crystal & symmetry & system & functional & result \\
\hline
BaRh2Sn & P63/mmc & (10-10) surface, 3.9 Å film & r²SCAN & average nearest-neighbour interatomic distance 2.676 Å; height difference between the highest and lowest nuclei in the film 3.841 Å; smallest interatomic separation 2.663 Å \\
(110) Rb2KRhF6 surface & Fm-3m, #225 & film 6.3 angstroms in thickness & HSE & average nearest-neighbour interatomic distance 2.190 Å; height difference between the highest and lowest nuclei in the film 5.165 Å; smallest interatomic separation 1.951 Å \\
CsCl-type LaTl & Pm-3m & (110) surface, 5.5 Å film & r²SCAN & average nearest-neighbour interatomic distance 3.450 Å; height difference between the highest and lowest nuclei in the film 3.154 Å; smallest interatomic separation 3.450 Å \\
(010) Cs2Pb2STe2 surface & C2/m, #12 & film 5.2 angstroms in thickness & HSE & average nearest-neighbour interatomic distance 2.944 Å; height difference between the highest and lowest nuclei in the film 3.878 Å; smallest interatomic separation 2.689 Å \\
Mg2Sc2Cu & I4/mmm & (110) surface, 6.9 Å film & r²SCAN & average nearest-neighbour interatomic distance 2.834 Å; height difference between the highest and lowest nuclei in the film 4.564 Å; smallest interatomic separation 2.639 Å \\
(10-11) Ag4In surface & R-3m, #166 & film 7.7 angstroms in thickness & r²SCAN & average nearest-neighbour interatomic distance 2.832 Å; height difference between the highest and lowest nuclei in the film 6.286 Å; smallest interatomic separation 2.815 Å \\
W3S4Te2 & Cm, #8 & isolated sheet, 1 layer thick & r2SCAN+D3(BJ) & average nearest-neighbour interatomic distance 2.473 Å; thickness d from the bottommost to the topmost atom 3.531 Å; length of lattice vector a 3.290 Å; b 16.98 Å \\
(11-20) NbTi2SiC4 surface & P3m1, #156 & film 6.5 angstroms in thickness & r²SCAN & average nearest-neighbour interatomic distance 1.925 Å; height difference between the highest and lowest nuclei in the film 4.931 Å; smallest interatomic separation 1.790 Å \\
(110) Tl3In2I5 surface & C2/m, #12 & film 9.2 angstroms in thickness & HSE & average nearest-neighbour interatomic distance 3.277 Å; height difference between the highest and lowest nuclei in the film 8.162 Å; smallest interatomic separation 3.136 Å \\
AgC2S2O6F6 & P-1, #2 & isolated sheet, 1 layer thick & r2SCAN+D3(BJ) & average nearest-neighbour interatomic distance 1.437 Å; thickness d from the bottommost to the topmost atom 8.265 Å; length of lattice vector a 4.891 Å; b 5.051 Å \\
(101) Nb4AlB surface & P4/mcc, #124 & film 5.8 angstroms in thickness & r²SCAN & average nearest-neighbour interatomic distance 2.361 Å; height difference between the highest and lowest nuclei in the film 4.580 Å; smallest interatomic separation 2.077 Å \\
NiSe & - & (0001) slab, about 8 Å thick, with tellurium in place of the outermost selenium & GGA-PBEsol & average nearest-neighbour interatomic distance 2.341 Å; thickness d from the bottommost to the topmost atom 6.255 Å; substituent–host nearest-neighbor distance in the film 2.413 Å \\
CsAlTe2 & I4/mcm & (100) surface, 13.5 Å film & HSE & average nearest-neighbour interatomic distance 2.884 Å; height difference between the highest and lowest nuclei in the film 11.97 Å; smallest interatomic separation 2.642 Å \\
TlSbO4 & Cmmm & (100) surface, 10.3 Å film & r²SCAN & average nearest-neighbour interatomic distance 2.016 Å; height difference between the highest and lowest nuclei in the film 9.705 Å; smallest interatomic separation 1.913 Å \\
(11-20) YAgAl4Ge2 surface & R-3m, #166 & film 4.2 angstroms in thickness & r²SCAN & average nearest-neighbour interatomic distance 2.584 Å; height difference between the highest and lowest nuclei in the film 2.503 Å; smallest interatomic separation 2.514 Å \\
(100) Cd2ZnS2Te surface & Imm2, #44 & film 6.2 angstroms in thickness & HSE & average nearest-neighbour interatomic distance 2.464 Å; height difference between the highest and lowest nuclei in the film 4.873 Å; smallest interatomic separation 2.308 Å \\